Calculated properties

Formula & Symmetry & Method & Incompressibility [GPa] \\
\hline
LiCa3Ni & P21/m & r2SCAN meta-GGA & 20 \\
monoclinic BaMn$_2$O$_4$ & P2$_1$/m & r²SCAN+U & 99 \\